First-principles data

Q: What does DFT (r2SCAN) give for the V_{Pt}[0] defect (next to 8 Ni and 4 Pt) in Fe2Pt5Ni5 in No. 12 (36-atom supercell)?
A: The average outward movement of the atoms coordinating the defect site is -0.045 Å and the greatest distance moved by any host atom is 0.109 Å.

Task: estimate the DFT-PBEsol result for the V_{Mn}[0] defect in MnPd5Bi in No. 123 (28-atom supercell).
Answer: average outward movement of the atoms coordinating the defect site -0.022 Å and greatest distance moved by any host atom 0.037 Å

Task: estimate the DFT (r2SCAN) result for a neutral Ti-on-Ta antisite (next to 12 Co, 2 Ta and 2 Ti) in TiTa2NbCo8 in Pmm2 (24-atom cell) (remark: doubtful).
Answer: average outward movement of the atoms coordinating the defect site -0.008 Å and greatest distance moved by any host atom 0.018 Å

Q: What does DFT-PBEsol give for the V_{Cd}[0] defect (site 3 of 4) in Cd4Hg3Te7 in No. 44 (28-atom supercell)?
A: The average outward movement of the atoms coordinating the defect site is -0.285 Å and the greatest distance moved by any host atom is 0.299 Å.